Calculations on orthorhombic Ca1 Co1 Y1 (Cmcm, No. 63) (spins ferromagnetic) with MS0 yield a mean density of states in a window of roughly ±0.4 eV centred on E_F of 0.875 states/eV per atom, a spin polarization near E_F of -16.32 % and a maximum local spin moment of 1.451 μ_B.
With PBEsol, we obtain for γ′-trinickel aluminide (Pm-3m, No. 221) (+1.6% uniaxial strain along [111]) a lattice parameter along the a axis of 3.531 Å, a mass density of 7.664 g/cm³, an average nearest-neighbour interatomic distance of 2.480 Å, a min. Ni–1NN distance of 2.480 Å, a maximum first-shell bond length around nickel of 2.512 Å and an avg. transverse strain ε_T of -0.318 %. Experimentally, unstrained Ni3Al (L1_2 (γ'), Pm-3m) has a = 3.57 Å (298 K, stoichiometric). Experimentally, unstrained Ni3Al (Pm-3m) has a density of 7.5 g/cm³.
Calculations on hexagonal Al1 La1 O1 Si1 (P6_3mc, No. 186) with r²SCAN yield a cell volume per atom of 19.8 A^3/atom.
Calculations on BaYSe2H (P4/mmm) with r²SCAN yield a cell volume per atom of 26.5 A^3/atom.
With revTPSS, we obtain for tetragonal Ba1 Hf1 O6 Pb2 (P4mm, No. 99) (remark: doubtful: it includes the strain energy of another functional's geometry) a formation energy of -2.16 eV atom⁻¹.
Calculations on orthorhombic Nb3 Si2 Zr1 (Fmm2, No. 42) (+1% biaxial strain in the (010) plane) with r²SCAN yield a mean density of states in a window of roughly ±0.2 eV centred on E_F of 0.636 states/eV per atom, an E_strained − E_unstrained of 3.297 meV atom⁻¹ and a direction-averaged in-plane stress σ_ip (positive for tension) of 3.394 GPa.
With r²SCAN, we obtain for tetragonal Ni1 Si2 Zn1 Zr1 (I-4m2, No. 119) an elastic constant C33 of 257.8 GPa, an elastic constant C44 of 76.32 GPa, a Hill-averaged Poisson ratio of 0.292, an isotropic aggregate V_P of 6.361 km/s, a polycrystalline transverse sound velocity of 3.447 km/s and a θ_D from elastic constants of 471.4 K.
Calculations on cubic Co1 Ta1 (Pm-3m, No. 221) (-3% biaxial strain in the (001) plane) with r²SCAN+SOC (remark: not the ground state) yield a total magnetic moment per atom of 0.92 Bohr magnetons per atom.